Pca2₁ ZrO2 with 6.25% Sc on cation sites, compensated by vacancies on 1.56% of O sites ((111) growth plane, -3% biaxial strain, disorder represented by a single quasi-random Zr30Sc2O63 supercell) was studied in r²SCAN+rVV10, where its mean Bader charge of Sc equals 2.11 e, its mean Bader charge of Zr equals 2.68 e and its mean Bader charge of O equals -1.34 e.